{"formula": "ordered Hf0.25Zr0.75P", "sg": "Pm-3m, No. 221", "case": "point defect P_Hf^{0}, relative to the pure elements, supercell of 32 atoms", "xc": "r2SCAN+SOC", "remark": "doubtful", "energy of formation [eV]": 4.45}
{"formula": "MnCrY2O6", "sg": "P21/c, No. 14", "case": "(010)-oriented surface, 11.3 Å thin film", "xc": "HSE06 hybrid DFT", "remark": "not the ground state", "electron affinity (EA) [eV]": 3.35}
{"formula": "GaIr3Ni3Fe5", "sg": "C2, No. 5", "xc": "r2SCAN meta-GGA", "remark": "doubtful", "E_f [eV atom⁻¹]": -0.17}
{"formula": "Zn2CdBeS4", "sg": "Cm, No. 8", "xc": "r2SCAN meta-GGA", "a-axis length [Å]": 25.23, "unit-cell parameter b [Å]": 3.789, "c-axis lattice parameter [Å]": 6.594}
{"formula": "Zr3RuAl3Ge2", "sg": "P31m", "case": "Si substituting for Ge, 1 in 6", "xc": "optB88-vdW", "average DOS within approximately ±0.4 eV of the Fermi level [states/eV per atom]": 0.545}
{"formula": "IrSr2Ge", "sg": "R3m, No. 160", "xc": "HSE06 hybrid DFT", "E_f [eV atom⁻¹]": -0.51}
{"formula": "InCu2", "sg": "Cmcm, No. 63", "case": "(001)-oriented surface, 6.4 Å thin film", "xc": "DFT (PBEsol)", "WF [eV]": 4.46}
{"formula": "La2AsSe", "sg": "P4/mmm, No. 123", "case": "point defect P_Se, on 1 of 8 sublattice sites", "xc": "PET-OMat-S (machine-learned potential)", "substitution energy E_sub [eV]": 0.62}
{"formula": "Al5InSb6", "sg": "Pm, No. 6", "case": "point defect V_Sb^{0} (site 5 of 6), relative to the pure elements, supercell of 24 atoms", "xc": "DFT (PBEsol)", "energy of formation [eV]": 3.27}
{"formula": "InHf2N", "sg": "P63/mmc, No. 194", "case": "point defect Zr_Hf, on 1 of 16 sublattice sites", "xc": "DFT (PBEsol)", "average DOS within approximately ±0.4 eV of the Fermi level [states/eV per atom]": 0.346}
{"formula": "MgGeP2", "sg": "I-42d", "xc": "HSE06 hybrid DFT", "calculated max. energy gap near EF [eV]": 2.108, "calculated electronic gap between occupied and empty levels [eV]": 2.108, "expt.": "MgGeP2 (sphalerite, F-43m): band gap 2.0 eV"}
{"formula": "CuYSi", "sg": "P63/mmc, No. 194", "case": "point defect Al_Si, on 1 of 8 sublattice sites", "xc": "r2SCAN meta-GGA", "substitution energy E_sub [eV]": 1.11}